Calculated properties

Calculations on HgNaP (P6_3mc, #186) with BLYP yield a shear modulus (Hill average) of 12.38 GPa, a Young's modulus (Hill average) of 32.11 GPa, an elastic constant C11 of 75.12 GPa, an elastic constant C12 of 34.03 GPa, an elastic constant C13 of 3.81 GPa and an elastic constant C33 of 34.22 GPa.